Simulation summary

Formula, Space group, Case, Method, avg. NN distance rNN [Å], Minimum distance from Sn to its nearest neighbors [Å], Longest Sn bond length in the first coordination shell [Å]
1T-SnSe2, "P-3m1, no. 164", shear strain of +3% between the [11-20] and [1-100] directions, HSE06+D3, 2.678, 2.678, 2.721